DFT results

BeS [P-3m1] / r2SCAN+SOC / energy separation of the spin-split valence bands: 0.00 meV / spin-splitting parameter α of the valence band: 0.00 eV Å / magnitude of the conduction-band spin splitting: 0.00 meV / conduction band spin splitting parameter αc: 0.00 eV Å
CsYP2Se5S2 [C2] / r2SCAN+SOC / energy separation of the spin-split valence bands: 7 meV / spin-splitting parameter α of the valence band: 0.12 eV Å / magnitude of the conduction-band spin splitting: 7 meV / conduction band spin splitting parameter αc: 0.32 eV Å
InSnBr₃ [R-3] / r2SCAN+SOC / energy separation of the spin-split valence bands: 0.00 meV / spin-splitting parameter α of the valence band: 0.00 eV Å / magnitude of the conduction-band spin splitting: 0.00 meV / conduction band spin splitting parameter αc: 0.00 eV Å
Al5C3N [P63mc] / r2SCAN+SOC / energy separation of the spin-split valence bands: 0.00 meV / magnitude of the conduction-band spin splitting: 0.00 meV
SrBiF7 [P21/m] / r2SCAN+SOC / energy separation of the spin-split valence bands: 0.00 meV / spin-splitting parameter α of the valence band: 0.00 eV Å / magnitude of the conduction-band spin splitting: 0.00 meV / conduction band spin splitting parameter αc: 0.00 eV Å
K₂UO₂I₄ [C2/m] / r2SCAN+SOC / energy separation of the spin-split valence bands: 0.00 meV / spin-splitting parameter α of the valence band: 0.00 eV Å / magnitude of the conduction-band spin splitting: 0.00 meV / conduction band spin splitting parameter αc: 0.00 eV Å
Li₄SnO₄ [Cmcm] / r2SCAN+SOC / energy separation of the spin-split valence bands: 0.00 meV / spin-splitting parameter α of the valence band: 0.00 eV Å / magnitude of the conduction-band spin splitting: 0.00 meV / conduction band spin splitting parameter αc: 0.00 eV Å
KGaO₂ [Pbca] / r2SCAN+SOC / energy separation of the spin-split valence bands: 0.00 meV / spin-splitting parameter α of the valence band: 0.00 eV Å / magnitude of the conduction-band spin splitting: 0.00 meV / conduction band spin splitting parameter αc: 0.00 eV Å
KCuHfSeS2 [Cmcm] / r2SCAN+SOC / energy separation of the spin-split valence bands: 0.00 meV / spin-splitting parameter α of the valence band: 0.00 eV Å / magnitude of the conduction-band spin splitting: 0.00 meV / conduction band spin splitting parameter αc: 0.00 eV Å
C₁₀H₄N₂S₄ [P2₁/c] / r2SCAN+SOC / energy separation of the spin-split valence bands: 0.00 meV / spin-splitting parameter α of the valence band: 0.00 eV Å / magnitude of the conduction-band spin splitting: 0.00 meV / conduction band spin splitting parameter αc: 0.00 eV Å
Sr₄GeBr₄ [C2/m] / r2SCAN+SOC / energy separation of the spin-split valence bands: 0.00 meV / spin-splitting parameter α of the valence band: 0.00 eV Å / magnitude of the conduction-band spin splitting: 0.00 meV / conduction band spin splitting parameter αc: 0.00 eV Å
Sr₂(AsO₄)Br [Pbcm] / r2SCAN+SOC / energy separation of the spin-split valence bands: 0.00 meV / spin-splitting parameter α of the valence band: 0.00 eV Å / magnitude of the conduction-band spin splitting: 0.00 meV / conduction band spin splitting parameter αc: 0.00 eV Å
Sn₄GeSe₆ [Cc] / r2SCAN+SOC / energy separation of the spin-split valence bands: 42 meV / magnitude of the conduction-band spin splitting: 22 meV
Sr₅B₄TeO₁₄ [P4/mnc] / r2SCAN+SOC / energy separation of the spin-split valence bands: 0.00 meV / spin-splitting parameter α of the valence band: 0.00 eV Å / magnitude of the conduction-band spin splitting: 0.00 meV / conduction band spin splitting parameter αc: 0.00 eV Å
Cs2TlPCl6 [Fm-3m] / r2SCAN+SOC / energy separation of the spin-split valence bands: 0.00 meV / spin-splitting parameter α of the valence band: 0.00 eV Å / conduction-band split-off energy: 0.53 eV / magnitude of the conduction-band spin splitting: 0.00 meV / conduction band spin splitting parameter αc: 0.00 eV Å
CsK₂InBr₄ [P2/m] / r2SCAN+SOC / energy separation of the spin-split valence bands: 0.00 meV / spin-splitting parameter α of the valence band: 0.00 eV Å / magnitude of the conduction-band spin splitting: 0.00 meV / conduction band spin splitting parameter αc: 0.00 eV Å
K₃InV₂O₈ [P-3m1] / r2SCAN+SOC / energy separation of the spin-split valence bands: 0.00 meV / spin-splitting parameter α of the valence band: 0.00 eV Å / magnitude of the conduction-band spin splitting: 0.00 meV / conduction band spin splitting parameter αc: 0.00 eV Å
TlScP₂Se₇ [C2] / r2SCAN+SOC / energy separation of the spin-split valence bands: 51 meV / magnitude of the conduction-band spin splitting: 25 meV
YAu₃F₁₂ [R-3c] / r2SCAN+SOC / energy separation of the spin-split valence bands: 0.00 meV / spin-splitting parameter α of the valence band: 0.00 eV Å / magnitude of the conduction-band spin splitting: 0.00 meV / conduction band spin splitting parameter αc: 0.00 eV Å
monoclinic ScOF / r2SCAN+SOC / energy separation of the spin-split valence bands: 0.00 meV / spin-splitting parameter α of the valence band: 0.00 eV Å / magnitude of the conduction-band spin splitting: 0.00 meV / conduction band spin splitting parameter αc: 0.00 eV Å
ThHfFe₂H₆ [R-3m] / r2SCAN+SOC / energy separation of the spin-split valence bands: 0.00 meV / spin-splitting parameter α of the valence band: 0.00 eV Å / magnitude of the conduction-band spin splitting: 0.00 meV / conduction band spin splitting parameter αc: 0.00 eV Å
BaHfTe₃ [Pnma] / r2SCAN+SOC / energy separation of the spin-split valence bands: 0.00 meV / spin-splitting parameter α of the valence band: 0.00 eV Å / magnitude of the conduction-band spin splitting: 0.00 meV / conduction band spin splitting parameter αc: 0.00 eV Å
Rb2SrPb2S4 [C2/m] / r2SCAN+SOC / energy separation of the spin-split valence bands: 0.00 meV / spin-splitting parameter α of the valence band: 0.00 eV Å / magnitude of the conduction-band spin splitting: 0.00 meV / conduction band spin splitting parameter αc: 0.00 eV Å
Th₂(BO₄)(PO₄) [P2₁/c] / r2SCAN+SOC / energy separation of the spin-split valence bands: 0.00 meV / spin-splitting parameter α of the valence band: 0.00 eV Å / magnitude of the conduction-band spin splitting: 0.00 meV / conduction band spin splitting parameter αc: 0.00 eV Å